compound; symmetry; system; functional; remark; result
zinc-blende gallium phosphide; F-43m, cubic; N_P-S_P pair, charge 0, spin 1/2, about Cs symmetry, nucleus: N with 4 Ga at 2.03 to 2.05 Å, part of the defect, 2.05 Å from the atom with the most spin; r²SCAN on HSE06 geometries; this charge is never the stable one; "CQ(¹⁴N) -0.21 MHz; spin density integrated over the atom's Voronoi cell 0.096 electrons"
gaseous AsH2(NEtMe); -; name: (ethylmethylamino)arsine; G0W0@ωB97X-D3(BJ)//ωB97X-D3(BJ); -; "IE of occupied level 7, numbered from the top with degenerate levels merged 14.1 eV; IE of occupied level 8, numbered from the top with degenerate levels merged 14.9 eV; IE of occupied level 9, numbered from the top with degenerate levels merged 15.8 eV; IE of occupied level 10, numbered from the top with degenerate levels merged 16.1 eV; IE of occupied level 11, numbered from the top with degenerate levels merged 18.7 eV"
the product complex of the gas-phase ligand exchange Ni(dmap)2 + SiH(CH3)3 → NiH(dmap) + Si(CH3)3(OCH(CH2N(CH3)2)(CH3)); -; "singlet; dmap: 1-dimethylamino-2-propoxide"; ωB97X-D3(BJ); -; "Si-O bond distance (bond that forms during the reaction) 1.66 Å; MBO(Si–O) for the bond formed during the reaction 1.09"
amorphous indium-zinc oxide (1:5 In:Zn); -; "hydroxyl's O at interstitial H (charge -1; with two electrons trapped on metals)"; HSE06 on r²SCAN geometries; "such values missed their lab check; a learned potential made the glass; most sites may ionize in a larger cell; some sites include a lasting rearrangement of the glass; most sites are probably less stable than at charge +1"; average of abs(C_Q) for oxygen-17 over the 11 sites where it is bound to 3 Zn 5.13 MHz